First-principles data

At the B3LYP-D4/C-PCM level, the fifth transition state in the aqueous cleavage of the Si-O bond of Si(OH)3-OSn(OH)3 (a cluster model of a silicate of Sn) by H3PO4 (3 further explicit waters, etchant at 1 mol/L, associative path; at this point: Si-O breaks) shows a r(Si–O_leaving) of 2.227 Å and a modulus of the imaginary frequency ω_i of 97 cm⁻¹.

According to B3LYP-D4/C-PCM, the second transition state in the aqueous cleavage of the Si-O bond of Si(NHSiH3)2(OH)-OSiH3 (a cluster model of silicon oxynitride) by acid hydrolysis with H3O⁺ (3 further explicit waters, etchant at 1 mol/L, associative path; at this point: 3 H transfers) has a r(Si–O_leaving) of 1.660 Å and a modulus of the imaginary frequency ω_i of 513 cm⁻¹.

According to ωB97X-D3(BJ), the reactant complex of the gas-phase reaction Si(CH3)3(N(CH3)2) + HOSiH2OSiH2OH → Si(CH3)3(OSiH2OSiH2OH) + HN(CH3)2 (singlet; path: proton relay through the neighboring OH; second reactant: a molecular model of a pair of neighbouring silanols; surface modeled: silica) has a distance between the Si and O atoms that become bonded in the reaction of 4.75 Å, a bond order (Mayer) of the Si–O bond formed on going from reactants to products of 0.00, a distance between the H and N atoms that become bonded in the reaction of 1.71 Å, a bond order (Mayer) of the H–N bond formed on going from reactants to products of 0.12, a distance between the H and O atoms that become bonded in the reaction of 2.08 Å and a bond order (Mayer) of the H–O bond formed on going from reactants to products of 0.05.

At the B3LYP-D4/C-PCM level, the intermediate minimum on the reaction profile for Si–O scission by HF₂⁻ in the water-solvated SiO₂ model cluster Si(OH)₃-OSiF₃ (3 further explicit waters, etchant at 1 mol/L, associative path; at this point: adduct) shows a r(Si–O_leaving) of 1.764 Å, an interatomic distance between Si and F in the new bond of 1.735 Å and a ∠(new bond, bond to LG) of 179 °.

According to B3LYP-D4/C-PCM, the first intermediate species in the splitting of the Si–O linkage of Si(OSiH₃)₃–OH (a molecular cluster model of SiO₂) by NH₃ attack in water (3 further explicit waters, etchant at 1 mol/L, associative path; at this point: adduct) has a r(Si–O_leaving) of 1.651 Å, an interatomic distance between Si and N in the new bond of 2.007 Å and a ∠(new bond, bond to LG) of 90 °.

According to B3LYP-D4/C-PCM, the first intermediate species in the splitting of the Si–O linkage of SiF₃–OSi(OSiH₃)₃ (a molecular cluster model of SiO₂) by H₃PO₄ attack in water (3 further explicit waters, etchant at 1 mol/L, associative path; at this point: adduct) has a r(Si–O_leaving) of 1.665 Å.

According to B3LYP-D4/C-PCM, the first transition state in the aqueous cleavage of the Si-O bond of Si(OH)3-OAl(OH)3⁻ (a cluster model of a silicate of Al) by F⁻ (3 further explicit waters, etchant at 1 mol/L, associative path; at this point: Si-F forms) (remark: continuum solvation is poor at so high a charge) has a r(Si–O_leaving) of 1.618 Å, a modulus of the imaginary frequency ω_i of 160 cm⁻¹, a Si-F distance (forming bond) of 2.068 Å and an attack angle relative to the bond to the leaving group of 87 °.

According to B3LYP-D4/C-PCM, the first transition state in the aqueous cleavage of the Si-O bond of SiF3-OSi(OH)3 (a cluster model of SiO2) by HF with HCl (3 further explicit waters, etchant at 1 mol/L, its parts already together, associative path; at this point: Si-F forms and H transfer) has a r(Si–O_leaving) of 1.598 Å, a modulus of the imaginary frequency ω_i of 191 cm⁻¹, a Si-F distance (forming bond) of 2.252 Å and an attack angle relative to the bond to the leaving group of 83 °.

According to ωB97X-D3(BJ), the gas-phase reaction SiCl3(CH2CH2CH3) + HOSiH2OSiH2OH → SiCl2(CH2CH2CH3)(OSiH2OSiH2OH) + HCl (second reactant: a molecular model of a pair of neighbouring silanols; surface modeled: silica) has a length of the newly formed Si–O bond in the first product of 1.62 Å, a Mayer bond index for the Si-O bond formed in the first product of 1.22, a length of the newly formed H–O bond in the first product of 0.96 Å, a Mayer bond index for the H-O bond formed in the first product of 0.92, a Si Hirshfeld charge (reaction site, first product) of 0.44 e and a r(H–Cl) for the bond formed in the second product of 1.28 Å.

At the B3LYP-D4/C-PCM level, the third transition state in the aqueous cleavage of the Si-O bond of Si(NH2)2(OH)-OSiH3 (a cluster model of silicon oxynitride) by HF2⁻ (3 further explicit waters, etchant at 1 mol/L, associative path; at this point: 2 H transfers) shows a r(Si–O_leaving) of 1.738 Å and a modulus of the imaginary frequency ω_i of 985 cm⁻¹.

According to B3LYP-D4/C-PCM, the intermediate in the aqueous cleavage of the Si-O bond of Si(OH)3-OSi(OH)3 (a cluster model of SiO2) by water (helped by ethylenediamine) (3 further explicit waters, etchant at 1 mol/L, associative path; at this point: adduct) has a r(Si–O_leaving) of 1.660 Å.

According to B3LYP-D4/C-PCM, the first intermediate in the aqueous cleavage of the Si-O bond of Si(OSiH3)2F-OSiH3 (a cluster model of SiO2) by water (helped by NH4⁺) (3 further explicit waters, etchant at 1 mol/L, associative path; at this point: adduct) has a r(Si–O_leaving) of 1.650 Å.

At the B3LYP-D4/C-PCM level, the second transition state in the aqueous cleavage of the Si-O bond of Si(OH)3-OTi(OH)3 (a cluster model of a silicate of Ti) by F⁻ (3 further explicit waters, etchant at 1 mol/L, associative path; at this point: Si-O breaks) shows a r(Si–O_leaving) of 2.266 Å and a modulus of the imaginary frequency ω_i of 188 cm⁻¹.

According to B3LYP-D4/C-PCM, the third transition state in the aqueous cleavage of the Si-O bond of Si(OSiH3)(OH)2-OSiH3 (a cluster model of SiO2) by H3PO4 with H3O⁺ (3 further explicit waters, etchant at 1 mol/L, its parts already together, associative path; at this point: Si-O breaks) has a r(Si–O_leaving) of 2.393 Å and a modulus of the imaginary frequency ω_i of 67 cm⁻¹.

At the B3LYP-D4/C-PCM level, the first transition state in the aqueous cleavage of the Si-O bond of Si(CH3)(OH)2-OSiH3 (a cluster model of a low-k organosilicate) by water (helped by F⁻) (3 further explicit waters, etchant at 1 mol/L, associative path; at this point: Si-O forms) shows a r(Si–O_leaving) of 1.698 Å, a modulus of the imaginary frequency ω_i of 116 cm⁻¹, a Si-O distance (forming bond) of 2.288 Å and an attack angle relative to the bond to the leaving group of 175 °.

At the B3LYP-D4/C-PCM level, the second transition state in the aqueous cleavage of the Si-O bond of Si(OH)3-OSi(OH)3 (a cluster model of SiO2) by acid hydrolysis with H3O⁺ (no further explicit waters, etchant at 1 mol/L, associative path; at this point: Si-O breaks) shows a r(Si–O_leaving) of 2.280 Å and a modulus of the imaginary frequency ω_i of 129 cm⁻¹.

According to B3LYP-D4/C-PCM, the first transition state in the aqueous cleavage of the Si-O bond of Si(CH=CH2)(OH)2-OSiH3 (a cluster model of a low-k film or a silane's monolayer) by HF (3 further explicit waters, etchant at 1 mol/L, associative path; at this point: Si-F forms and 2 H transfers) has a r(Si–O_leaving) of 1.707 Å, a modulus of the imaginary frequency ω_i of 457 cm⁻¹, a Si-F distance (forming bond) of 1.951 Å and an attack angle relative to the bond to the leaving group of 176 °.

According to B3LYP-D4/C-PCM, the third transition state in the aqueous cleavage of the Si-O bond of Si(OH)F2-OSi(OH)3 (a cluster model of SiO2) by HF with H3O⁺ (3 further explicit waters, etchant at 1 mol/L, its parts already together, associative path; at this point: Si-O breaks) has a r(Si–O_leaving) of 2.181 Å and a modulus of the imaginary frequency ω_i of 116 cm⁻¹.

According to B3LYP-D4/C-PCM, the intermediate in the aqueous cleavage of the Si-O bond of Si(CH3)-O at a corner of the cage Si4O6, whose other corners bear H (a cluster model of a low-k organosilicate) by HF with H3O⁺ (3 further explicit waters, etchant at 1 mol/L, its parts already together, associative path; at this point: adduct) has a r(Si–O_leaving) of 1.790 Å, an interatomic distance between Si and F in the new bond of 1.809 Å and a ∠(new bond, bond to LG) of 177 °.

At the B3LYP-D4/C-PCM level, the first intermediate in the aqueous cleavage of the Si-O bond of Si(OH)2F-OSi(OH)3 (a cluster model of SiO2) by water (helped by NH4⁺) (3 further explicit waters, etchant at 1 mol/L, associative path; at this point: adduct) shows a r(Si–O_leaving) of 1.639 Å.

At the B3LYP-D4/C-PCM level, the first transition state in the aqueous cleavage of the Si-O bond of Si(OH)3-OGa(OH)2(H2O) (a cluster model of a silicate of Ga) by HF (3 further explicit waters, etchant at 1 mol/L, associative path; at this point: Si-F forms) shows a r(Si–O_leaving) of 1.618 Å, a modulus of the imaginary frequency ω_i of 155 cm⁻¹, a Si-F distance (forming bond) of 2.097 Å and an attack angle relative to the bond to the leaving group of 88 °.

At the B3LYP-D4/C-PCM level, the intermediate in the aqueous cleavage of the Si-O bond of Si(CH3)3-OSiH3 (a cluster model of a low-k organosilicate) by acetic acid (3 further explicit waters, etchant at 1 mol/L, associative path; at this point: adduct) shows a r(Si–O_leaving) of 1.900 Å.

At the B3LYP-D4/C-PCM level, the third transition state in the aqueous cleavage of the Si-O bond of SiF3-OSO2OH (a cluster model of SiO2 in sulfuric acid) by OH⁻ (3 further explicit waters, etchant at 1 mol/L, associative path; at this point: Si-O breaks) shows a r(Si–O_leaving) of 2.285 Å and a modulus of the imaginary frequency ω_i of 52 cm⁻¹.

At the ωB97X-D3(BJ) level, an intermediate of the gas-phase ligand exchange Ir(acac)(CO)2 + Si2H6 → IrH(CO)2 + CH3C(O)CHC(CH3)OSiH2SiH3 (singlet, whose only reacting bonds are the old Ir-O and the new Ir-H; acac: acetylacetonate) shows a distance between the Si and O atoms that become bonded in the reaction of 3.06 Å and a bond order (Mayer) of the Si–O bond formed on going from reactants to products of 0.04.

According to B3LYP-D4/C-PCM, the intermediate in the aqueous cleavage of the Si-O bond of Si(CH2NH2)(OH)2-OSiH3 (a cluster model of a low-k film or a silane's monolayer) by F⁻ (3 further explicit waters, etchant at 1 mol/L, associative path; at this point: adduct) has a r(Si–O_leaving) of 1.767 Å, an interatomic distance between Si and F in the new bond of 1.787 Å and a ∠(new bond, bond to LG) of 177 °.

At the B3LYP-D4/C-PCM level, the fourth transition state in the aqueous cleavage of the Si-O bond of Si(OH)3-OSn(OH)3 (a cluster model of a silicate of Sn) by HF2⁻ (3 further explicit waters, etchant at 1 mol/L, associative path; at this point: Si-O breaks and H transfer) shows a r(Si–O_leaving) of 2.375 Å and a modulus of the imaginary frequency ω_i of 33 cm⁻¹.

At the B3LYP-D4/C-PCM level, the first transition state in the aqueous cleavage of the Si-O bond of SiF3-OSi(NH2)3 (a cluster model of silicon oxynitride) by water (3 further explicit waters, in pure water, associative path; at this point: Si-O forms) shows a r(Si–O_leaving) of 1.571 Å, a modulus of the imaginary frequency ω_i of 59 cm⁻¹, a Si-O distance (forming bond) of 2.808 Å and an attack angle relative to the bond to the leaving group of 79 °.

According to B3LYP-D4/C-PCM, the fourth transition state in the aqueous cleavage of the Si-O bond of SiF3-OSi(OH)F2 (a cluster model of SiO2) by F⁻ (3 further explicit waters, etchant at 1 mol/L, associative path; at this point: Si-O breaks) (remark: the vibrations don't confirm a saddle) has a r(Si–O_leaving) of 2.434 Å and a modulus of the imaginary frequency ω_i of 15 cm⁻¹.

At the B3LYP-D4/C-PCM level, the first transition state in the aqueous cleavage of the Si-O bond of Si(OH)3-OGe(OH)3 (a cluster model of SiGe's oxide) by water (helped by H3PO4) (3 further explicit waters, etchant at 1 mol/L, associative path; at this point: Si-O forms) shows a r(Si–O_leaving) of 1.623 Å, a modulus of the imaginary frequency ω_i of 156 cm⁻¹, a Si-O distance (forming bond) of 2.264 Å and an attack angle relative to the bond to the leaving group of 85 °.

According to B3LYP-D4/C-PCM, the third intermediate in the aqueous cleavage of the Si-O bond of SiF3-OAs(OH)2 (a cluster model of arsenic-doped oxide) by water (3 further explicit waters, in pure water, associative path; at this point: adduct) has a r(Si–O_leaving) of 1.723 Å.

According to B3LYP-D4/C-PCM, the first intermediate in the aqueous cleavage of the Si-O bond of Si(OH)3-OH by HF with HCl (3 further explicit waters, etchant at 1 mol/L, its parts already together, associative path; at this point: adduct) has a r(Si–O_leaving) of 1.681 Å, an interatomic distance between Si and F in the new bond of 1.731 Å and a ∠(new bond, bond to LG) of 90 °.

At the B3LYP-D4/C-PCM level, the first intermediate in the aqueous cleavage of the Si-O bond of Si(OH)3-OSiH3 (a cluster model of SiO2) by HF with acetic acid (3 further explicit waters, etchant at 1 mol/L, its parts already together, associative path; at this point: adduct) shows a r(Si–O_leaving) of 1.756 Å, an interatomic distance between Si and F in the new bond of 1.728 Å and a ∠(new bond, bond to LG) of 179 °.